Computed values

hybrid DFT (HSE06) run on K6Mg2O5 (C2/m) finished: calculated smallest direct gap = 3.10 eV, calculated E_g^SOC = 3.10 eV
r²SCAN+rVV10 run on Sr3Zn2As4 (C2/m) finished: mean Bader basin volume V_Bader of Sr = 19.2 Å^3, mean Bader basin volume V_Bader of Zn = 15.9 Å^3, mean Bader basin volume V_Bader of As = 32.9 Å^3
DFT (r2SCAN) run on Rh3ZnAl2 (P4/mmm) finished: worst-axis ρ_0λ = 22.9 ×10⁻¹⁶ Ω m²
DFT (r2SCAN) run on Ca2Ir5Si4 (Fmmm) finished: plasma energy ħω_p = 4.01 eV, Fermi-surface rms average of v_F = 5.06 ×10⁵ m/s, ρ_0λ product = 17.5 ×10⁻¹⁶ Ω m², minimum plasma frequency = 2.02 eV, largest principal plasma frequency = 5.79 eV, ρ × λ (best axis) = 9.75 ×10⁻¹⁶ Ω m²
DFT (r2SCAN) run on CaRu2Zn3 (P6/mmm) finished: real relative permittivity (n² − k²) at 633 nm = -3.5, optical dielectric constant (imaginary part, 633 nm) = 16
r²SCAN+rVV10 run on GaAlBi2 (I-42d) finished: 6p-projected electron count per Bi site in the occupied bands = 3.4, centre of gravity of the occupied Bi 6p states with respect to the Fermi energy = -2.88 eV
DFT (r2SCAN) run on BaCaAuN (Cmcm) finished: 5p-projected electron count per Ba site in the occupied bands = 6.0, normalized first moment of the occupied Ba 5p projected density of states about the VBM = -12.84 eV, 5d-projected electron count per Au site in the occupied bands = 9.9, normalized first moment of the occupied Au 5d projected density of states about the VBM = -3.87 eV, 2p-projected electron count per N site in the occupied bands = 4.8, normalized first moment of the occupied N 2p projected density of states about the VBM = -0.80 eV
DFT (r2SCAN) run on Ca4Ta6O19 (I23) finished: B_0 = 103 GPa